crystal; space group; theory; result
Nb2TiCN2; P-3m1; DFT-PBEsol; DOS near EF (about ±0.2 eV) 0.432 states/eV per atom
CuY; Pm-3m; DFT-PBE; "DOS near EF (about ±0.2 eV) 0.601 states/eV per atom; Fermi-surface average of vF 5.690 10⁵ m/s"